Q: What does PBEsol give for a neutral O-site vacancy in CaBi2O6 [P-31m] (relative to the pure elements, supercell of 27 atoms)?
A: The ΔEf is 1.68 eV.

Q: What does r²SCAN+rVV10 give for a neutral Zr-site vacancy in ZrMoSeTe3 [P3m1] (relative to the pure elements, supercell of 24 atoms)?
A: The ΔEf is 4.18 eV.

Task: estimate the SCAN+rVV10 result for a neutral Se-site vacancy in CdHg2S2Se [C2] (relative to the pure elements, supercell of 24 atoms) (remark: doubtful: it includes the strain energy of another functional's geometry).
Answer: ΔEf 1.18 eV

Task: estimate the HSE06 result for a neutral P-site vacancy (next to 2 Al and 2 In) in In4AlP3As2 [Imm2] (relative to the pure elements, supercell of 30 atoms) (remark: doubtful: it includes the strain energy of another functional's geometry).
Answer: ΔEf 3.70 eV

Q: What does PBEsol give for a neutral Zn vacancy in Sc4Cu2ZnAl [R-3m] (32-atom cell, from the pure elements)?
A: The ΔEf is 1.34 eV.

Task: estimate the PET-OMat-S (machine-learned potential) result for a neutral native As interstitial in La2Ir4InAs3 [P-4m2] (relative to the pure elements, supercell of 30 atoms).
Answer: ΔEf 1.14 eV

Q: What does r2SCAN give for a neutral Au-on-K antisite (site 3 of 3) in RbK3Au2P2 [Pm] (32-atom cell, from the pure elements)?
A: The ΔEf is 1.26 eV.

Task: estimate the LDA result for a neutral In-site vacancy (site 3 of 5) in In5GaP6 [Cm] (relative to the pure elements, supercell of 36 atoms) (remark: doubtful: it includes the strain energy of another functional's geometry).
Answer: ΔEf 4.54 eV

Q: What does MS1 give for a neutral Ta-site vacancy (site 3 of 3) in Ta5WC6 [C2/m] (relative to the pure elements, supercell of 36 atoms) (remark: doubtful: it includes the strain energy of another functional's geometry)?
A: The ΔEf is 2.91 eV.

Task: estimate the PET-OMat-S (machine-learned potential) result for a neutral Pt-on-Mg antisite (4-fold site) in Mg6RhPt [C2/m] (32-atom cell, from the pure elements).
Answer: ΔEf -0.47 eV

Task: estimate the MACE-MPA-0 (machine-learned potential) result for a neutral Cd antisite on the Zr site in ZrCd [P4/nmm] (36-atom host supercell, Cd-rich regime).
Answer: ΔEf 0.06 eV

Task: estimate the HSE06 result for a neutral Cu-site vacancy (3-fold site) in Ca2LaCu4Si4 [Immm] (relative to the pure elements, supercell of 33 atoms) (remark: doubtful: it includes the strain energy of another functional's geometry).
Answer: ΔEf 1.26 eV

Task: estimate the PET-OMat-S (machine-learned potential) result for a neutral C interstitial in Si3CGe2 [Imm2] (30-atom cell, from the pure elements).
Answer: ΔEf 1.62 eV

Task: estimate the LDA result for a neutral Mo-site vacancy (site 4 of 4) in ordered MoS1.5Se0.5 [R3m] (relative to the pure elements, supercell of 36 atoms) (remark: doubtful: it includes the strain energy of another functional's geometry).
Answer: ΔEf 5.90 eV

Task: estimate the LDA result for a neutral La vacancy (site 1 of 2) in La2Y3LuO9 [P3m1] (45-atom cell, from the pure elements) (remark: doubtful: it includes the strain energy of another functional's geometry).
Answer: ΔEf 13.38 eV

Task: estimate the rSCAN result for a neutral B vacancy (site 3 of 4) in B4P3As [P3m1] (32-atom cell, from the pure elements) (remark: doubtful: it includes the strain energy of another functional's geometry).
Answer: ΔEf 2.40 eV